DFT results

Formula  Theory  Remark  log10 of the first-order rate coefficient at the high-pressure limit, in s⁻¹, at 200 °C  log10 of the first-order rate coefficient at the high-pressure limit, in s⁻¹, at 300 °C  log10 of the first-order rate coefficient at the high-pressure limit, in s⁻¹, at 400 °C
gas-phase reaction Hf(iBu)(OMe)3 → HfH(OMe)3 + Me2C=CH2  transition-state theory on r²SCAN-D4//PBE0-D3(BJ)  not checked against measurements  -0.7  1.8  3.5
gas-phase reaction Te(NEtMe)2 → Te(NHMe)(NEtMe) + C2H4  transition-state theory on CCSD(T)//PBE0-D3(BJ)  not checked against measurements  -15.6  -10.5  -7.0
the gas-phase reaction Si(NHiPr)(NMe2)3 → Si(NH2)(NMe2)3 + propene  transition-state theory on PBE0-D3(BJ)  not checked against measurements  -18.8  -13.2  -9.2
gas-phase reaction AlCl2(NHiPr) → AlHCl2 + HN=CMe2  transition-state theory on CCSD(T)//PBE0-D3(BJ)  not checked against measurements; the saddle lies below the separated products  -2.2  0.5  2.4
gas-phase reaction PbEt2 → PbHEt + C2H4  transition-state theory on PBE0-D3(BJ)  not checked against measurements; the saddle lies below the separated products  2.0  4.0  5.4
gas-phase reaction SiMe3Et → SiHMe3 + C2H4  transition-state theory on PBE0-D3(BJ)  not checked against measurements  -28.3  -21.1  -16.0
gas-phase reaction Te(OiPr)2 → TeH(OiPr) + Me2CO  transition-state theory on ωB97M(2)//PBE0-D3(BJ)  not checked against measurements  -7.0  -3.4  -0.8
gas-phase reaction Nb(NEt2)5 → Nb(NHEt)(NEt2)4 + C2H4  transition-state theory on ωB97M(2)//PBE0-D3(BJ)  not checked against measurements  -16.6  -11.3  -7.6
gas-phase reaction Cu(NMe2) → CuH + MeN=CH2  transition-state theory on ωB97M-V//PBE0-D3(BJ)  not checked against measurements  -1.8  0.9  2.8
gas-phase reaction Sn(OtBu)4 → Sn(OH)(OtBu)3 + Me2C=CH2  transition-state theory on PBE0-D3(BJ)  not checked against measurements  -10.7  -6.3  -3.2
the gas-phase reaction ZnHPh → Zn + C6H6  transition-state theory on PBE0-D3(BJ)  not checked against measurements  -21.5  -15.2  -10.8
gas-phase reaction Nb(NEt2)5 → NbH(NEt2)4 + EtN=CHMe  transition-state theory on r²SCAN-D4//PBE0-D3(BJ)  not checked against measurements  -2.1  0.6  2.5
gas-phase reaction Hf(tBu)(NMe2)3 → HfH(NMe2)3 + Me2C=CH2  transition-state theory on ωB97M-V//PBE0-D3(BJ)  not checked against measurements  -2.9  0.0  2.0
the gas-phase reaction Se(OiPr)2 → SeH(OiPr) + Me2CO  transition-state theory on r²SCAN-D4//PBE0-D3(BJ)  not checked against measurements  -9.2  -5.2  -2.4
gas-phase reaction In(OMe)3 → InH(OMe)2 + HCHO  transition-state theory on CCSD(T)//PBE0-D3(BJ)  not checked against measurements  -2.8  0.0  2.0
the gas-phase reaction ZnH(SMe) → Zn + MeSH  transition-state theory on CCSD(T)//PBE0-D3(BJ)  not checked against measurements  -14.0  -9.2  -5.8
gas-phase reaction Y(tBu)3 → YH(tBu)2 + Me2C=CH2  transition-state theory on ωB97M(2)//PBE0-D3(BJ)  not checked against measurements; the saddle lies below the separated products  6.5  7.7  8.5
gas-phase reaction Lu(OiPr)3 → Lu(OH)(OiPr)2 + propene  transition-state theory on PBE0-D3(BJ)  not checked against measurements  -17.4  -12.2  -8.4
gas-phase reaction TaF4(NEtMe) → TaHF4 + MeN=CHMe  transition-state theory on r²SCAN-D4//PBE0-D3(BJ)  not checked against measurements; the saddle lies below the separated products  -5.2  -2.0  0.3
gas-phase reaction SnEt2 → SnHEt + C2H4  transition-state theory on r²SCAN-D4//PBE0-D3(BJ)  not checked against measurements; the saddle lies below the separated products  5.3  6.7  7.7
gas-phase reaction ZnH(vinyl) → ZnH2 + C2H2  transition-state theory on ωB97M(2)//PBE0-D3(BJ)  not checked against measurements  -12.3  -7.8  -4.6
gas-phase reaction SiH3(NHiPr) → SiH3(NH2) + propene  transition-state theory on ωB97M(2)//PBE0-D3(BJ)  not checked against measurements  -20.2  -14.3  -10.2
the gas-phase reaction BMe2(NHtBu) → BMe2(NH2) + Me2C=CH2  transition-state theory on ωB97M-V//PBE0-D3(BJ)  not checked against measurements  -23.2  -16.7  -12.1
gas-phase reaction Zr(NMe2)3(NiPr2) → ZrH(NMe2)3 + iPrN=CMe2  transition-state theory on ωB97M-V//PBE0-D3(BJ)  not checked against measurements; the saddle lies below the separated products  -4.1  -1.1  1.0
gas-phase reaction Si(OH)(OtBu)3 → Si(OH)2(OtBu)2 + Me2C=CH2  transition-state theory on ωB97M(2)//PBE0-D3(BJ)  not checked against measurements  -12.2  -7.7  -4.4
the gas-phase reaction Ti(iBu)(NMe2)3 → TiH(NMe2)3 + Me2C=CH2  transition-state theory on r²SCAN-D4//PBE0-D3(BJ)  not checked against measurements  -1.9  0.7  2.6
gas-phase reaction Ga(vinyl)3 → GaH(vinyl)2 + C2H2  transition-state theory on r²SCAN-D4//PBE0-D3(BJ)  not checked against measurements  -9.4  -5.3  -2.3
gas-phase reaction Zr(iBu)(NMe2)3 → ZrH(NMe2)3 + Me2C=CH2  transition-state theory on ωB97M(2)//PBE0-D3(BJ)  not checked against measurements  -0.8  1.6  3.3
the gas-phase reaction Cd(OEt)2 → CdH(OEt) + MeCHO  transition-state theory on ωB97M-V//PBE0-D3(BJ)  not checked against measurements  -2.1  0.6  2.5
gas-phase reaction Zr(iPr)(OMe)3 → ZrH(OMe)3 + propene  transition-state theory on ωB97M(2)//PBE0-D3(BJ)  not checked against measurements  -2.9  -0.2  1.8
gas-phase reaction ZrCl3(NHtBu) → ZrCl3(NH2) + Me2C=CH2  transition-state theory on ωB97M(2)//PBE0-D3(BJ)  not checked against measurements  -14.7  -9.6  -6.0
gas-phase reaction SiMe3(NEt2) → SiMe3(NHEt) + C2H4  transition-state theory on PBE0-D3(BJ)  not checked against measurements  -17.2  -11.9  -8.1